Calculated properties

r²SCAN+D3(BJ)-ATM run on antiperovskite rubidium auride oxide (Pm3̄m), selenium-on-oxygen substitution (SeO), 1 in 7 (remark: doubtful: it includes the strain energy of another functional's geometry) finished: ΔE_sub = 0.4 eV